First-principles data

Calculations on an O atom (neighbours Ga at 1.88 Å (which has 4 O), Zn at 1.98 Å (4 O), Zn at 2.05 Å (3 O), In at 2.42 Å (5 O); 2.87 Å from the defect) at an O vacancy (charge +1; the missing O was bonded to 1 In and 3 Zn; nearest metals Zn at 1.9 Å, Zn at 2.1 Å, In at 2.1 Å, Zn at 2.5 Å and Ga at 3.3 Å) in amorphous form of InGaZnO4 with HSE06 on r2SCAN geometries (remark: not checked against measurements; a learned potential made the glass; it may ionize in a larger cell; this form is never the stable one in HSE06) yield a ¹⁷O isotropic hfcc of -150 MHz, a principal ¹⁷O HFCC (smallest in magnitude) of -141 MHz, a ¹⁷O hyperfine coupling Ayy (intermediate-magnitude principal value) of -142 MHz and an oxygen-17 principal hyperfine parameter A of largest magnitude of -167 MHz.